Simulation summary

Compound, Space group, Theory, Remark, Energy of formation [eV/atom]
monoclinic W2ReS3Se3, Cm, r²SCAN+D3(BJ)+SOC, doubtful: it includes the strain energy of another functional's geometry, -0.60